Calculated properties

Al₄Cu₂RuIr [No. 156]; r²SCAN; ρ_calc: 7.616 g/cc; mean nearest-neighbour distance: 2.503 Å; lattice constant a: 4.133 Å; lattice constant c: 7.787 Å; average distance from the Ru site to its 11 nearest neighbors: 2.648 Å
Cd₃CaF₄Cl₄ [No. 6]; r2SCAN+D3(BJ); ρ_calc: 4.285 g/cc; mean nearest-neighbour distance: 2.391 Å; lattice constant a: 6.717 Å; b: 3.864 Å; lattice constant c: 9.164 Å; cell angle beta (conventional cell): 104.2 °
HfYLa₂ [No. 47]; r²SCAN; ρ_calc: 7.213 g/cc; mean nearest-neighbour distance: 3.416 Å; lattice constant a: 3.590 Å; b: 4.791 Å; lattice constant c: 7.297 Å; average distance from the Hf site to its 12 nearest neighbors: 3.489 Å
Rb₄SeSO₆ [No. 156]; r²SCAN; ρ_calc: 3.629 g/cc; mean nearest-neighbour distance: 2.075 Å; lattice constant a: 6.268 Å; lattice constant c: 7.383 Å; mean Rb–neighbor distance (6 nearest neighbors): 3.015 Å
Ir₄YCa [No. 216], +2% biaxial strain in the (001) plane; PBEsol; ρ_calc: 13.95 g/cc; mean nearest-neighbour distance: 2.782 Å; d_min(Ca–first shell): 3.058 Å; maximum first-shell bond length around calcium: 3.263 Å; out-of-plane strain normal to (001): -2.145 %
Pt₄VMnMo₂ [No. 65]; r²SCAN (remark: doubtful); ρ_calc: 15.14 g/cc; mean nearest-neighbour distance: 2.712 Å; lattice constant a: 5.456 Å; b: 7.968 Å; lattice constant c: 5.439 Å; average distance from the Mo site to its 12 nearest neighbors: 2.755 Å
Al₂In₄N₃P₃ [No. 21]; r²SCAN; ρ_calc: 4.917 g/cc; mean nearest-neighbour distance: 2.178 Å; lattice constant a: 5.244 Å; b: 15.94 Å; lattice constant c: 5.238 Å; average distance from the In site to its 4 nearest neighbors: 2.359 Å
GeTiO3 [R-3]; r²SCAN; ρ_calc: 3.890 g/cc; mean nearest-neighbour distance: 1.923 Å; lattice constant a: 4.987 Å; average distance from the Ge site to its 6 nearest neighbors: 2.696 Å